Simulation summary

crystal & case & method & remark & length of the shortest tantalum–tantalum bond [Å] & length of the longest tantalum–tantalum bond [Å] & length of the Ta-Cl bond to the adsorbed species [Å] \\
\hline
clean Ta(110) & surface Ta atom (bonded to 10 Ta, and to Cl of the adsorbate; level with the adsorbate-free surface's top heavy atom; one of 2 alike) beside reacted HCl (split into Cl (on Ta) and H (on Ta)), surface concentration Γ = 0.81 nm⁻² & r²SCAN+rVV10 & other products may be lower & 2.79 & 3.48 & 2.54 \\